| crystal | symmetry | system | method | remark | result |
|---|---|---|---|---|---|
| Mo2WZrS8 | P3m1 | - | r2SCAN | - | N(E) within ~0.4 eV of EF 0.133 states/eV per atom |
| Pb2Lu | I4/mmm | (101) face, film thickness 14.5 Å | PBEsol | - | work function 3.93 eV |
| GaNi3Mn | C2/c | (001) face, film thickness 8.2 Å | PBEsol | - | work function 4.91 eV |
| Ni2Ge | P6_3/mmc | Ga replacing Ge (Ga_{Ge}), 1-in-12 replacement | optB88-vdW | - | N(E) within ~0.4 eV of EF 0.565 states/eV per atom |
| CuAuSrGe2 | I-4m2 | - | r2SCAN+SOC | - | V/N 19.9 Å³/atom |
| AgAu4Pt | Cmc2_1 | (010) face, film thickness 22.1 Å | PBEsol | doubtful: the cells may differ in a second way, such as a distortion that only some of them made, so their differences needn't come from the stated change | work function 5.07 eV |
| ZnCu2Sr2 | Immm | - | PBEsol | doubtful: it relaxed to a cell whose proportions differ from the given one's by over 8% | polycrystalline shear modulus in the Voigt-Reuss-Hill approximation 15.87 GPa; isotropic Young's modulus in the Voigt–Reuss–Hill (VRH) scheme 40.61 GPa; VRH Poisson's ratio 0.279; polycrystalline P-wave velocity 3.155 km/s; transverse sound velocity vt of the polycrystalline aggregate 1.746 km/s; Debye temperature from elastic wave velocities 202.3 K |
| Co2Ag3Cu | P3m1 | (11-20) surface, 4.0 Å film | HSE12s | doubtful: the cells may be in different spin or electronic states, so their differences needn't come from the stated change | work function 3.93 eV |